{"formula": "ZB InAs", "case": "Er on In's site, neutral", "xc": "r2SCAN meta-GGA", "remark": "the host's gap nearly or wholly closes in this functional", "stretching force constant between Er and As (the 4 nearest As) [eV/Å²]": 6.0}